| compound | symmetry | case | method | δIS (Ir, rel. to Ir metal) [mm/s] |
|---|---|---|---|---|
| Sr13Ir2 | P-1 | recoil-free γ-ray resonance absorption by iridium-193 | r2SCAN | 2.88 |
| RhIr2Cu | C2/m | recoil-free γ-ray resonance absorption by iridium-193 | r2SCAN | 0.49 |
| Ni3RhIr2 | Fddd | recoil-free γ-ray resonance absorption by iridium-193 | r2SCAN | 0.89 |
| Ba6SrIr | C2/c | recoil-free γ-ray resonance absorption by iridium-193 | r2SCAN | 3.20 |
| SnIrO4 | Cmmm | recoil-free γ-ray resonance absorption by iridium-193 | r2SCAN | -1.02 |
| IrSn4 | I41/acd | 193Ir Mössbauer spectrum | r2SCAN | -0.38 |
| Rb3IrO4 | I4/mmm | recoil-free γ-ray resonance absorption by iridium-193 | r2SCAN | 2.80 |
| CoNi4Ir2 | C2/m | recoil-free γ-ray resonance absorption by iridium-193 | r2SCAN | 0.68 |